formula; system; functional; remark; vacuum level with the adsorbate relative to that of the adsorbate-free surface [eV]
amorphous Al2O3 with 7.2 OH per nm²; reacted W(NtBu)2(NMe2)2 (turned into C12H31N4W (with H from the slab, on O)), coverage 0.45 per nm²; r2SCAN on r2SCAN+rVV10 geometries; "one small patch, and a learned potential made the glass; the surface is metastable, as it has a lower form; other products may be lower"; -0.65
hydroxylated m-HfO2(-111) with terminal and bridging OH coverages of 2.3 and 2.3 nm⁻²; adsorbed product of the step O-Hf(C5H5)(NMe2)2* + O3 → O-Hf(NMe2)2(C5H5O3)* (earlier: HfCp(NMe2)3 binds at O-H and loses NMe2 as HNMe2), adsorbed at a surface density of 0.76 × 10¹⁴ per cm²; r2SCAN on r2SCAN+rVV10 geometries; the product may have lower forms; 0.24
α-cristobalite SiO2 (101) with silanol number α_OH = 4.9 nm⁻² (single silanols); adsorbed product of the step O-Sn(NMe2)3* + O3 → O-Sn(NMe2)2(NMeCH2-OOOH)* (earlier: Sn(NMe2)4 binds at O-H and loses NMe2 as HNMe2), adsorbed at a surface density of 0.61 × 10¹⁴ per cm²; r2SCAN on r2SCAN+rVV10 geometries; the product may have lower forms; -1.02
H-covered Si(100)-p(2×1) with all dimers doubly occupied (one H per dimer Si); reacted hexafluorobutadiene (split into C4F5 (on Si) and F (on Si)), adsorbed at a surface density of 0.85 × 10¹⁴ per cm²; r2SCAN on r2SCAN+rVV10 geometries; other products may be lower; 0.26